Calculated properties

an O vacancy with added H near the interface of amorphous HfO2 on amorphous InGaZn4O7, 1.8 Å into the amorphous HfO2 from interface 1; TASK (remark: one site in one model; shallow levels aren't counted; the passivant doesn't stay bonded at the defect); stable charge across the gap of amorphous InGaZn4O7: 3 e
Ga-Zn-O in the amorphous phase (Ga:Zn at. ratio 2:1), Ga atom (with a share of the trapped electrons; neighbours O at 1.89, 1.98 and 2.07 Å; nearest metal Ga at 2.64 Å; 1.42 Å from the defect) at an O vacancy (charge 0; the missing O was bonded to 3 Ga; nearest metals Ga at 1.4 Å, Ga at 1.6 Å, Ga at 2.3 Å, Zn at 3.2 Å and Ga at 3.3 Å); r²SCAN (remark: such values missed their lab check; a learned potential made the glass; the sign means little, as η is near 1); quadrupole coupling C_Q of ⁷¹Ga: 29.8 MHz; field-gradient asymmetry η: 0.98
gas-phase reaction [Cd(OMe)2]2 → 2 Cd(OMe)2; a collision-limit estimate on PBE0-D3(BJ) (remark: not checked against measurements); log10 of an upper bound on the high-pressure rate constant in s⁻¹ (200 °C): 2.5; log10 of an upper bound on the high-pressure rate constant in s⁻¹ (300 °C): 5.3; log10 of an upper bound on the high-pressure rate constant in s⁻¹ (400 °C): 7.2
Rh + W system (two neutral atoms in free space), best candidate found for the electronic ground state; scalar-relativistic r2SCAN; highest occupied orbital energy (1.5 Å apart): -3.89 eV; highest occupied orbital energy (1.6 Å apart): -3.91 eV; highest occupied orbital energy (1.8 Å apart): -3.95 eV; highest occupied orbital energy (2 Å apart): -3.94 eV
third transition state in the aqueous cleavage of the Ge-Si bond of GeH(GeH3)(SiH3)-SiH3 (a cluster model of SiGe) by F⁻, 3 further explicit waters, etchant at 1 mol/L, direct path with no adduct; at this point: H transfer; ωB97M-V/SMD//B3LYP-D4; intrinsic atomic orbital charge on the central Ge: 0.54 e; intrinsic atomic orbital charge on the leaving Si: -0.03 e
gaseous TeHEt⁺, doublet, cation of: ethylhydridotellurium; ωB97X-D3(BJ); Hirshfeld charge on the Te atom: 0.71 e; Hirshfeld charge on the lone H on the central Te: 0.07 e; Hirshfeld charge on the ethyl ligand: 0.22 e; Hirshfeld spin population on the Te atom: 0.92; Hirshfeld spin population on the lone H on the central Te: 0.01; Hirshfeld spin population on the ethyl ligand: 0.07
interstitial H in amorphous In-Ga oxide (In:Ga = 1:1), 180-atom sample no. 6; HISS + transition-state theory with r2SCAN prefactors (remark: a learned potential made the glass; the activation energy is too high, to judge by measurements); log10 of the defect's diffusivity in cm²/s (charge +1, at 100 °C): -21.6; log10 of the defect's diffusivity in cm²/s (charge +1, at 200 °C): -17.3; log10 of the defect's diffusivity in cm²/s (charge +1, at 300 °C): -14.6; log10 of the defect's diffusivity in cm²/s (charge +1, at 400 °C): -12.6
Rh (space group Fm-3m), jump of one solute Hf atom into a neighboring Rh vacancy, 2.69 Å jump with fractional vector 0, 0.5, 0.5; r²SCAN (remark: not checked against measurements); energy barrier: 1.05 eV